DFT results

r2SCAN+rVV10 run on bismuth cobalt sulfide BiCoS (No. 198), (210) surface plane, no spin finished: ionization potential = 4.64 eV